| formula | space group | system | method | remark | principal ⁶⁹Ga hyperfine value (smallest in size) [MHz] | principal ⁶⁹Ga hyperfine value (middle in size) [MHz] | principal ⁶⁹Ga hyperfine value (largest in size) [MHz] |
|---|---|---|---|---|---|---|---|
| wurtzite GaN | P6$_{3}$mc | complex of substitutional In on the Ga site and a missing Ga atom, charge 0, spin 3/2, about Cs symmetry, nucleus: Ga with 4 N at 1.93 to 1.94 Å, 3.91 Å from the atom with the most spin, mean of 2 alike | HSE06 | the isotropic part lacks core polarization | -29.2 | -32.7 | -33.3 |